First-principles data

Mg5Zn3S4Se4 (Cm) by revTPSS => harmonic average of the effective mass of holes over crystal directions 0.549 m₀
rhombohedral ordered In0.5Ga0.5Se (R3m), -1.6% biaxial strain in the (0001) plane by PBE+D3(BJ) (remark: without LO-TO splitting) => top zone-centre optical mode 270 cm-1